Calculated properties

Calculations on BaCa₃H₄Mg₄P₄ (I4mm) with DFT (PBEsol) yield an energy of mixing ΔE_mix (reference states: BaMgPH and CaMgPH, both in space group P4/nmm) of 11.16 meV atom⁻¹.

Calculations on Ba₃CaH₄Mg₄P₄ (I4mm) with HSE06 hybrid DFT yield an energy of mixing ΔE_mix (reference states: BaMgPH and CaMgPH, both in space group P4/nmm) of 7.787 meV atom⁻¹.